Computed values

With MACE-MPA-0 (machine-learned potential), we obtain for F₆In₂MnZn (Fm-3m) (ε_biax = -2% in the (110) plane) an elastic strain energy of 4.317 meV/atom and a mean in-plane normal stress in the tension-positive convention of -2.276 GPa. Calculations on F₆GaInKNa (F-43m) (sheared by +4.5% between the [001] and [110] axes) with PET-OMat-S+D3(BJ) (machine-learned potential) yield an elastic strain energy of 1.554 meV/atom and a shearing stress (τ) of 0.764 GPa. Calculations on AlGa₂N₄Sc (Pmm2) (uniaxial [100] strain of +1%) with SevenNet-l3i5 (machine-learned potential) yield an elastic strain energy of 0.832 meV/atom and a tension-positive uniaxial stress of 2.167 GPa. Calculations on Ba2ScSbO6 (Fm-3m) (+2.25% biaxial strain in the (001) plane, other dimensions held) with SCAN yield an elastic strain energy of 14.72 meV/atom and a mean in-plane normal stress in the tension-positive convention of 7.464 GPa. With PET-OMat-S (machine-learned potential), we obtain for antifluorite Li₂O (uniaxial [111] strain of +4.5%) an elastic strain energy of 6.601 meV/atom and a tension-positive uniaxial stress of 5.306 GPa. Calculations on Hg2SnSiAs4 (I-4) (+2% biaxial strain in the (001) plane, other dimensions held) with PET-MAD-S 1.6 (machine-learned potential) yield an elastic strain energy of 8.645 meV/atom and a mean in-plane normal stress in the tension-positive convention of 2.514 GPa. Calculations on AuHfIn (F-43m) (ε_biax = +2% in the (001) plane) with r²SCAN yield an elastic strain energy of 9.898 meV/atom and a mean in-plane normal stress in the tension-positive convention of 3.572 GPa. With LAK, we obtain for zinc blende BeSe (F-43m) (ε_biax = -1.2% in the (111) plane) an elastic strain energy of 3.180 meV/atom and a mean in-plane normal stress in the tension-positive convention of -2.448 GPa. With optPBE-vdW, we obtain for AlMn (Pm-3m) (ε_biax = -0.8% in the (110) plane) (remark: doubtful) an elastic strain energy of 1.340 meV/atom. Calculations on Au₃Se₄V (P-43m) (+1.5% biaxial strain parallel to (110), zero out-of-plane strain) with r²SCAN+rVV10 yield an elastic strain energy of 2.907 meV/atom and a mean in-plane normal stress in the tension-positive convention of 1.145 GPa. With GGA-PBEsol, we obtain for As₄Ca₅Sr₃ (C2) (sheared by +3.38% between the [010] and [001] axes) an elastic strain energy of 2.084 meV/atom and a shearing stress (τ) of 0.720 GPa. With SevenNet-l3i5 (machine-learned potential), we obtain for ClF₃PdRb₂ (Amm2) (sheared by +4.5% between the [001] and [010] axes) an elastic strain energy of 1.813 meV/atom and a shearing stress (τ) of 0.525 GPa. Calculations on BrF₂K₃ (Immm) (uniaxial [100] strain of +4.5%) with r²SCAN yield an elastic strain energy of 3.218 meV/atom and a tension-positive uniaxial stress of 0.891 GPa. Calculations on orthorhombic tridymite (SiO2) (C2221) (-1% uniaxial strain along [001]) with GGA-PBEsol yield an elastic strain energy of 0.196 meV/atom and a tension-positive uniaxial stress of -0.422 GPa. With GGA-PBEsol, we obtain for HfSnO4 (I-4m2) (-0.8% biaxial strain in the (110) plane) an elastic strain energy of 1.106 meV/atom and a mean in-plane normal stress in the tension-positive convention of -1.432 GPa. Calculations on rhombohedral Bi2Te3 (R-3m) (-1.2% uniaxial strain along [1-100]) with rVV10 yield an elastic strain energy of 0.720 meV/atom and a tension-positive uniaxial stress of -0.528 GPa. With GGA-PBEsol, we obtain for AlIn₄N₅ (R3m) (uniaxial [1-100] strain of -1.5%) an elastic strain energy of 1.587 meV/atom and a tension-positive uniaxial stress of -2.311 GPa. Calculations on MgTe (F-43m) (+1.6% uniaxial strain along [001]) with r²SCAN yield an elastic strain energy of 0.645 meV/atom and a tension-positive uniaxial stress of 0.398 GPa. With PET-OMat-S (machine-learned potential), we obtain for AgAl₂AuO₄ (P-6m2) (uniaxial [0001] strain of +2%) an elastic strain energy of 5.805 meV/atom and a tension-positive uniaxial stress of 7.958 GPa. Calculations on CaI₄Sr (P2/m) (ε_biax = -1% in the (100) plane) with SevenNet-0+D3(BJ) (machine-learned potential) yield an elastic strain energy of 0.705 meV/atom and a mean in-plane normal stress in the tension-positive convention of -0.266 GPa. With rigid-ion Morse (force field), we obtain for MgO₂Zn (R3m) (uniaxial [11-20] strain of -1.5%) an elastic strain energy of 0.795 meV/atom and a tension-positive uniaxial stress of -1.462 GPa. With PET-OMat-S (machine-learned potential), we obtain for Ag₂BaGeSSe₃ (P1) (uniaxial [100] strain of -1%) an elastic strain energy of 0.305 meV/atom and a tension-positive uniaxial stress of -0.365 GPa. Calculations on HfPt₁₀Ta (C2/m) (ε_biax = -2% in the (001) plane) with CHGNet 0.3.0 (machine-learned potential) yield an elastic strain energy of 3.702 meV/atom and a mean in-plane normal stress in the tension-positive convention of -1.722 GPa. With Stillinger-Weber (force field), we obtain for ZnHgSeTe (P3m1) (-1.5% biaxial strain in the (001) plane) an elastic strain energy of 3.330 meV/atom and a mean in-plane normal stress in the tension-positive convention of -1.312 GPa. Calculations on CdLi₂S₄Sn (I-42m) (ε_biax = +3% in the (001) plane) with PBEsol+D3(BJ) yield an elastic strain energy of 5.523 meV/atom and a mean in-plane normal stress in the tension-positive convention of 1.337 GPa. With PET-OMat-S (machine-learned potential), we obtain for Hf₂PdW (P4/mmm) (uniaxial [110] strain of +1.5%) an elastic strain energy of 2.001 meV/atom and a tension-positive uniaxial stress of 2.379 GPa. With PET-MAD-S 1.6 (machine-learned potential), we obtain for F₄LiRh (Cmmm) (uniaxial [010] strain of +1.2%) an elastic strain energy of 0.211 meV/atom and a tension-positive uniaxial stress of 0.475 GPa. Calculations on beta-Lu₂O₇Si₂ (ε_biax = +1.5% in the (100) plane) with r²SCAN yield an elastic strain energy of 3.963 meV/atom and a mean in-plane normal stress in the tension-positive convention of 3.371 GPa. Calculations on AsBa₂F₂SbZn₂ (P4mm) (uniaxial [100] strain of -0.5%) with GGA-PBEsol yield an elastic strain energy of 0.030 meV/atom and a tension-positive uniaxial stress of -0.230 GPa. Calculations on Mg3Cu2In (P4/mmm) (-1.5% biaxial strain in the (001) plane) with MS0 (remark: doubtful: the k-mesh, or the interpolation on it, may be too coarse) yield an elastic strain energy of 3.360 meV/atom and a mean in-plane normal stress in the tension-positive convention of -1.743 GPa. Calculations on B1 AlN (ε_biax = -1.5% in the (111) plane) with GGA-PBEsol yield an elastic strain energy of 8.809 meV/atom and a mean in-plane normal stress in the tension-positive convention of -11.56 GPa. Calculations on ilmenite-type CdO₃Sn (uniaxial [11-20] strain of -0.75%) with r²SCAN yield an elastic strain energy of 0.404 meV/atom and a tension-positive uniaxial stress of -1.317 GPa.